Calculated properties

r2SCAN with spin–orbit coupling run on trigonal Ba2HgO2Se2Zn (#156) finished: r2SCAN gap with the coupling = 1.27 eV
r2SCAN with spin–orbit coupling run on triclinic C8H5F3N2O (#2) finished: r2SCAN gap with the coupling = 2.66 eV
r2SCAN with spin–orbit coupling run on monoclinic AlSe3Y (#6) finished: r2SCAN gap with the coupling = 2.00 eV
r2SCAN with spin–orbit coupling run on triclinic C4H9N9O5 (#2) finished: r2SCAN gap with the coupling = 1.83 eV
r2SCAN with spin–orbit coupling run on rhombohedral H2HfTe (#160) finished: r2SCAN gap with the coupling = 0.39 eV
r2SCAN with spin–orbit coupling run on orthorhombic TeS2 (tellurium disulfide) (#60) finished: r2SCAN gap with the coupling = 1.51 eV
r2SCAN with spin–orbit coupling run on RbICl6 (C2/c) finished: r2SCAN gap with the coupling = 2.10 eV
r2SCAN with spin–orbit coupling run on monoclinic C7H5Br2O2Re (#11) finished: r2SCAN gap with the coupling = 1.81 eV
r2SCAN with spin–orbit coupling run on rhombohedral Li4P2Ra (#166) finished: r2SCAN gap with the coupling = 1.02 eV
r2SCAN with spin–orbit coupling run on cubic Ag3NaTe4Zr (#215) finished: r2SCAN gap with the coupling = 1.78 eV
r2SCAN with spin–orbit coupling run on Mg5TeSe4 (I-4m2) finished: r2SCAN gap with the coupling = 2.50 eV
r2SCAN with spin–orbit coupling run on triclinic F7SbSr (#2) finished: r2SCAN gap with the coupling = 4.88 eV
r2SCAN with spin–orbit coupling run on Ra2BiTaO6 (C2/m) finished: r2SCAN gap with the coupling = 2.36 eV
r2SCAN with spin–orbit coupling run on monoclinic C12H18O4 (#9) finished: r2SCAN gap with the coupling = 3.84 eV
r2SCAN with spin–orbit coupling run on Mg2SiTe4 (I-42m) finished: r2SCAN gap with the coupling = 1.76 eV
r2SCAN with spin–orbit coupling run on orthorhombic Ag2CeF8Sr (#47) finished: r2SCAN gap with the coupling = 0.28 eV